First-principles data

When the reaction [C5H13O2Si]* + Ru(chd)(CO)3 → [C5H13O2Si]Ru(chd)(CO)2* + CO (Ru(chd)(CO)3 = tricarbonyl(1,3-cyclohexadiene)ruthenium) at a full inhibitor layer of trimethoxy(propyl)silane (bound by Si(nPr)(OMe)3 + H* → SiC5H13O2* + CH4O; 2.8 per nm²) on a-SiO2 with a surface OH coverage of 4.1 per nm² (cell footprint 1.45 nm², gas pressure set to 10 Pa) is calculated with transition-state theory on ωB97M-V//r²SCAN+rVV10 (remark: not checked against measurements; one patch of a glass that a learned potential made; the slab has a lower form; with estimated vibrations), the Arrhenius activation energy of desorption of the gaseous product (250 °C) is 0.11 eV and the log10 of the rate constant of desorption of the gaseous product in s⁻¹ (250 °C) is 11.0.